Computed values

According to optB88-vdW//rev-vdW-DF2, the reaction MoH2Cp2(g) + 5/6 (CH3)3CNH2(g) → Mo(s) + 7/3 cyclo[CH2CH2CH2CHCH](g) + 5/6 CH3CN(g) (remark: this method missed its lab check, putting depositions too far uphill) has an electronic reaction energy of 0.00 eV, a reaction free energy with each gas at 1 bar (200 °C) of -1.05 eV, a reaction free energy with each gas at 1 bar (300 °C) of -1.28 eV and a reaction free energy with each gas at 1 bar (400 °C) of -1.50 eV. At the r²SCAN+rVV10//rev-vdW-DF2 level, the reaction Ru(cymene)(chd)(g) + 32 O3(g) → Ru(s) + 16 CO2(g) + 11 H2(g) + 32 O2(g) (chd: 1,3-cyclohexadiene, cymene: p-cymene) (remark: this method missed its lab check, putting depositions too far uphill) shows an electronic reaction energy of -117.92 eV, a reaction free energy with each gas at 1 bar (200 °C) of -136.31 eV, a reaction free energy with each gas at 1 bar (300 °C) of -139.84 eV and a reaction free energy with each gas at 1 bar (400 °C) of -143.34 eV.